Calculated properties

DFT-r2SCAN run on Co4Cu3 (R-3m) finished: formation energy per atom = 0.1 eV per atom
DFT-r2SCAN run on Ti2Ge (10-10) surface (P-62m), 6.0 Å film finished: surface energy per unit area = 2.3 J m⁻²
HSE06+D3(BJ) run on In2Ga2Se3Te (Cm), neutral tellurium vacancy, 48-atom cell, from the pure elements (remark: doubtful: it includes the strain energy of another functional's geometry) finished: defect formation energy = 2.7 eV
TASK run on CsHgBrI2 (100) surface (P2_1/m), 7.8 Å film finished: electron affinity = 2.9 eV
DFT-HSE06 run on Rb2Cu2ZrS4 (P-1), barium incorporated on the rubidium sublattice, 1 in 6 finished: theoretical largest eigenvalue gap in the neighborhood of the Fermi level = 0.730 eV, theoretical energy gap between occupied and unoccupied states = 0.000 eV
DFT-r2SCAN run on Fe4RhNi3 (Pmma) finished: cell length a = 8.386 Å, unit cell dimension b = 5.178 Å, c-axis length = 4.351 Å
PBEsol+D3 run on AgZnTe2 (110) surface (I-42d), 8.8 Å film finished: E_vac − E_F = 5.4 eV
r²SCAN-L run on Ni3InSnSe2 (R-3m), neutral antisite tin on the nickel sublattice, 28-atom cell, from the pure elements (remark: doubtful: it includes the strain energy of another functional's geometry) finished: defect formation energy = 2.6 eV
DD-RSH-CAM run on Ga2CrAlO6 (R3) finished: theoretical band gap E_g = 6.7 eV
rSCAN run on Li4AlGa3Se8 (I-4m2) (remark: doubtful: it includes the strain energy of another functional's geometry) finished: mixing energy relative to LiGaSe2 and LiAlSe2 in the P-4m2 structure = 0.356 meV/atom
r²SCAN+D3(BJ) run on Zr3TiS4Se4 (Cm) (remark: doubtful) finished: effective mass of electrons = 0.81 m0
DFT-PBEsol run on Sr7H12Br2 (P-6), Se substituting for Br (23-fold site), 1 in 4 finished: theoretical largest eigenvalue gap in the neighborhood of the Fermi level = 3.478 eV, theoretical energy gap between occupied and unoccupied states = 0.000 eV
r²SCAN+SOC run on Hf2In5 (100) surface (P4/mbm), 10.2 Å film finished: theoretical band gap E_g = 0.0 eV
SevenNet-0 (machine-learned potential) run on Ru2RhCo3Al6 (P1), manganese incorporated on the cobalt sublattice (site 1 of 3), 1 in 9 finished: substitution energy E_sub = 0.5 eV
r²SCAN+rVV10 run on Mg2AgInSe4 (Cm) finished: effective mass of electrons = 0.14 m0
SOGGA run on CuGePS (11-20) surface (R3m), 5.6 Å film (remark: doubtful: it includes the strain energy of another functional's geometry) finished: surface energy per unit area = 0.7 J m⁻²